Simulation summary

r²SCAN gives BaSrCu3O5 (Amm2) (-3% biaxial strain in (001), no Poisson relaxation) a mean nearest-neighbor separation of 2.032 Å, a shortest center-to-vertex distance in the O coordination polyhedron of 1.854 Å and a maximum first-shell O–neighbour separation r_max of 2.003 Å.
r²SCAN gives CaSi2O5 (C2/c) (at the lattice parameters of CaGe2O5) a mean nearest-neighbor separation of 1.784 Å and a first-shell ⟨d⟩ at the Si site of 1.790 Å.
r²SCAN gives Sn4SeTe3 (Pmmm) (on the lattice of Pb4SeTe3) a mean nearest-neighbor separation of 3.190 Å and a mean Sn-site bond distance (CN = 6) of 3.226 Å.
r²SCAN predicts that AgZnInS3 (Cm) (on the lattice of AgCdInS3) has a mean nearest-neighbor separation of 2.446 Å and a mean Zn-site bond distance (CN = 4) of 2.418 Å.
r²SCAN gives Sr2CaSnTe2Se2 (P2/m) (under +2.4% shear between [001] and [010]) a mean nearest-neighbor separation of 3.140 Å, a shortest center-to-vertex distance in the Sn coordination polyhedron of 3.135 Å and a maximum first-shell Sn–neighbour separation r_max of 3.184 Å.
r²SCAN predicts that Ba3B2Ti3O12 (P-62m) (+1.6% biaxial strain in the (0001) plane, other dimensions held) has a mean nearest-neighbor separation of 1.822 Å, a shortest center-to-vertex distance in the Ba coordination polyhedron of 2.762 Å and a maximum first-shell Ba–neighbour separation r_max of 3.316 Å.
r²SCAN gives ZnAlAsS (R3m) (at the lattice parameters of ZnAlPS) a mean nearest-neighbor separation of 2.315 Å and a mean As-site bond distance (CN = 4) of 2.367 Å.
GGA-PBEsol gives ordered SnSe0.75Te0.25 (R-3m) (+1.5% biaxial strain in (0001), no Poisson relaxation) a mean nearest-neighbor separation of 3.027 Å, a shortest center-to-vertex distance in the Se coordination polyhedron of 3.008 Å and a maximum first-shell Se–neighbour separation r_max of 3.014 Å.
HSE06+D3 predicts that ordered In0.5Ga0.5S0.5Se0.5 (P6_3mc) (under +1.5% shear between [1-100] and [0001]) has a mean nearest-neighbor separation of 2.491 Å, a shortest center-to-vertex distance in the Se coordination polyhedron of 2.587 Å and a maximum first-shell Se–neighbour separation r_max of 2.588 Å.
rVV10 gives HgSbS3 (Cmc2_1) (at the lattice parameters of InSbS3) a mean nearest-neighbor separation of 2.531 Å and a mean Hg-site bond distance (CN = 5) of 2.944 Å.
r²SCAN predicts that Co2N (Pnnm) (+3.6% shear strain between [010] and [100]) has a mean nearest-neighbor separation of 1.857 Å, a shortest center-to-vertex distance in the N coordination polyhedron of 1.833 Å and a maximum first-shell N–neighbour separation r_max of 1.898 Å.
r²SCAN gives FeNi2Te4 (C2/m) (+3% biaxial strain in (001), no Poisson relaxation) a mean nearest-neighbor separation of 2.609 Å, a shortest center-to-vertex distance in the Fe coordination polyhedron of 2.664 Å and a maximum first-shell Fe–neighbour separation r_max of 2.818 Å.
r²SCAN predicts that K2CuCl (Cmcm) (at the lattice parameters of K2CuBr) (remark: doubtful: a control may not isolate what it is meant to, or may not be quite as described) has a mean nearest-neighbor separation of 2.979 Å and a mean Cl-site bond distance (CN = 6) of 3.255 Å.
r²SCAN predicts that BaGaAs (P3m1) (at the lattice parameters of BaGaSb) has a mean nearest-neighbor separation of 3.018 Å and a mean As-site bond distance (CN = 3) of 2.822 Å.
r²SCAN gives Ca2SiAl (Cmcm) (at the lattice parameters of Ca2GaAl) a mean nearest-neighbor separation of 2.920 Å and a mean Si-site bond distance (CN = 2) of 2.717 Å.
r2SCAN+D3(BJ) gives black P (under +1.5% shear between [100] and [001]) a mean nearest-neighbor separation of 2.204 Å, a shortest center-to-vertex distance in the P coordination polyhedron of 2.204 Å and a maximum first-shell P–neighbour separation r_max of 2.246 Å.